Calculated properties

r²SCAN run on D03 Fe3Si, at 300 K (remark: metallic, and in good metals electrons carry most of the heat; the lattice part leaves out scattering by electrons, so may be too high) finished: electronic thermal conductivity by Wiedemann Franz at 300 K (PBEsol) = 28 W/(m K), lattice thermal conductivity = 12 W/(m K), isotopically pure lattice thermal conductivity = 12 W/(m K), lattice thermal conductivity in 100 nm grains = 11 W/(m K), lattice thermal diffusivity = 3.7 mm²/s, isochoric heat capacity = 3.32 MJ/(m³ K), heat capacity weighted anharmonic linewidth percent of frequency = 1.7; vs experimental value: thermal conductivity 17 W/(m K) (BiF3 type (D03))
HSE06 with spin–orbit coupling run on Ag2TiTeO6 (R3), electrons finished: Seebeck coefficient at 600 K (doping 1e+18 per cm³) = -509 μV/K, Seebeck coefficient at 600 K (doping 1e+19 per cm³) = -314 μV/K, Seebeck coefficient at 600 K (doping 1e+20 per cm³) = -146 μV/K, Seebeck coefficient at 600 K (doping 1e+21 per cm³) = -44 μV/K
r2SCAN+U run on Ca2MnFeO5 (Pnma), at 600 K finished: frequency below which heat is carried in 100 nm grains (50%) = 80 cm-1, frequency below which heat is carried in 100 nm grains (90%) = 360 cm-1
r²SCAN run on Sc4Ti3O12 (#1) finished: isochoric specific heat at 298 K = 0.683 J/(g K)